Crystal	Space group	System	Method	Remark	Result
Y3InO(011)	Ama2	half a plane of Y termination above Y and In	r²SCAN+rVV10	-	work function 2.90 eV
Ge(SeO3)2	Pa-3	oxygen-site fluorine (F_O)	HSE06	-	transition level above valence band (+1/0) 2.76 eV; transition level below conduction band (+1/0) 2.33 eV; transition level above valence band (0/-1) 4.13 eV; transition level below conduction band (0/-1) 0.96 eV
Magnéli phase V5O9(10-2)	-	half a plane of O termination above 2 O and O	r²SCAN	-	work function 4.87 eV
Pb2B2O5	P1	Eu on Pb's site, site 1a at 0.66 0.47 0.66, in the growth that favours it most	r²SCAN with HSE06 band edges	-	formation energy with Fermi level in mid gap 0.99 eV
AlN	-	Al migration by the vacancy mechanism, wurtzite, charge -3	HSE06	not checked against measurements	migration barrier (one hop, over the shortest distance, 3.07 Å) 2.47 eV
CuAlSe0.75Te1.25	I-42d	random alloy	r²SCAN+rVV10	-	mixing energy 19.7 meV/atom; interaction parameter 0.168 eV per shared site; density 5.17 g/cm³; volume above Vegard's law 0.0 %
Ca3Ir4Ge4(211)	I-43m	CaIrGe termination above 2 Ir	r²SCAN	-	work function 3.76 eV
Sr4Zn3F14(11-20)	P-62m	F termination above F and 2 Zn, from the bulk band edges	HSE06	-	electron affinity 2.26 eV
CsBa2Ta3O10	P4/mmm	W on Ta's site, site 2h at 0.5 0.5 0.21	r²SCAN with HSE06 band edges	further charges may be stable	zero phonon line (hole capture at charge 0) 2.93 eV; relaxation energy (hole capture at charge 0) 0.98 eV; mean phonon energy (hole capture at charge 0) 83 meV; lower bound on the Huang Rhys factor (hole capture at charge 0) 11.8; classical barrier to nonradiative capture (hole capture at charge 0) 0.97 eV; emission peak if radiative (hole capture at charge 0) 1.95 eV
CuMnTeO6(100)	P42nm	3 O termination above CuMnTe	r²SCAN	-	work function 7.11 eV
Sc4In2O9	P-3c1	indium-on-scandium antisite (In_Sc), 4d position, fractional coordinates 1/3, 2/3, 0.31, growth conditions that best promote this defect	r²SCAN with HSE06 band edges	-	formation energy with Fermi level at valence band top (charge 0) -0.02 eV; formation energy with Fermi level at valence band top (charge -1) 5.66 eV; formation energy with Fermi level at valence band top (charge -2) 11.46 eV
Be3N2(10-11)	P63/mmc	half a plane of N termination above 2 Be	r²SCAN	-	surface energy 1.88 J/m²
Pd	-	dilute W solute	r²SCAN	it replaces Pd	heat of solution from its element -0.96 eV; heat of solution at saturation 0.00 eV; change of volume -1.5 Å³ per solute atom; solute moment -0.1 μB
Si	-	tellurium–carbon complex (Te_Si–C_Si)	HSE06	-	net spin moment (charge +1) 1 μB; net spin moment (charge 0) 0 μB
HgIn4As4Se(11-20)	R3m	HgIn4As4Se termination above HgIn4As4Se	r²SCAN+rVV10	-	outer atoms move out from slab middle (Hg) -0.57 Å; outer atoms move out from slab middle (In) -0.47 Å; outer atoms move out from slab middle (As) 0.27 Å; outer atoms move out from slab middle (Se) 0.18 Å
double perovskite Ba2YSbO6	-	barium-site potassium (K_Ba)	r²SCAN with HSE06 band edges	further charges may be stable	emission width at 300 K (electron capture at charge 0) 0.62 eV
Pd2ZrGa	Fm-3m	neutral zirconium vacancy defect (Vac_Zr), under zirconium-rich conditions	r²SCAN	Another defect let the crystal relax to a form that is 8 meV per atom lower, so the crystal may be unstable, though in a metal so small a gain may come from the sampling of k-points	formation energy 1.46 eV
C20H20CdN2O8	P-1	-	r²SCAN+rVV10	-	calculated layer band gap 1.97 eV; calculated layer least direct gap 1.98 eV
ordered Cd0.5Zn0.5S(112)	P-4m2	S termination above CdZn, from the bulk band edges	HSE06	-	electron affinity 4.10 eV
olivine Mg2GeO4	-	native magnesium interstitial (Mg_i), at the chemical potential limit most favorable to the defect	r²SCAN with HSE06 band edges	further charges may be stable	formation energy with Fermi level in mid gap 1.69 eV
K(H2SO4)(HSO4)	P21/c	(010)-oriented surface, O termination above half a plane of S2O4, H, H, O and HO, from the bulk band edges	HSE06	-	ionization energy 9.64 eV
RuSbS	P21/c	antimony vacancy defect (Vac_Sb), at the chemical potential limit most favorable to the defect	r²SCAN with HSE06 band edges	-	formation energy with Fermi level in mid gap 2.88 eV
K2Ca6Si4O15	P2/c	K on Ca's site, site 2e at 0 0.7 0.25, in the growth that favours it most	r²SCAN with HSE06 band edges	further charges may be stable	formation energy with Fermi level in mid gap -0.79 eV
In2GeSe4(201)	C2/m	Se termination above Se and In	r²SCAN+rVV10	-	outer atoms move out from slab middle (Se) 0.00 Å
SiSe2	P21/c	P on Si's site, site 4e at 0.34 0.15 0.72, in the growth that favours it most	r²SCAN+rVV10 with HSE06 band edges	-	formation energy with Fermi level in mid gap 0.72 eV
fresnoite (Ba2TiSi2O8)	-	barium vacancy defect (Vac_Ba), at the chemical potential limit most favorable to the defect	r²SCAN with HSE06 band edges	further charges may be stable	formation energy with Fermi level in mid gap 1.78 eV
KSb	P21/c	interstitial H, in the growth that favours it most	r²SCAN+rVV10 with HSE06 band edges	-	formation energy with Fermi level in mid gap 1.49 eV
GdCuO2(10-10)	P63/mmc	CuO2 termination above 2 Gd	r²SCAN	-	filled surface states above valence top 0.39 eV; empty surface states below conduction bottom 0.17 eV; tensile surface stress averaged over directions 0.3 N/m
ferroelectric orthorhombic HfO2	-	oxygen-site selenium (Se_O), on the 4a site, fractional coordinates 0.13, 0.43, 0.36	r²SCAN with HSE06 band edges	further charges may be stable	zero phonon line (electron capture at charge +2) 4.01 eV; relaxation energy (electron capture at charge +2) 2.51 eV; mean phonon energy (electron capture at charge +2) 48 meV; lower bound on the Huang Rhys factor (electron capture at charge +2) 52.0; classical barrier to nonradiative capture (electron capture at charge +2) 0.23 eV; emission peak if radiative (electron capture at charge +2) 1.51 eV
defect spinel Zn2Ti3O8(100)	-	Zn termination above TiO4, from the bulk band edges	HSE06	-	ionization energy 8.01 eV
Th3P4-type Hf3N4	-	nitrogen-site carbon (C_N)	HSE06	-	transition level above valence band (+1/-1) 0.68 eV; transition level below conduction band (+1/-1) 1.27 eV
VPt8	I4/mmm	(301) surface, ending in VPt8 over VPt8	r²SCAN	-	tensile surface stress averaged over directions 4.8 N/m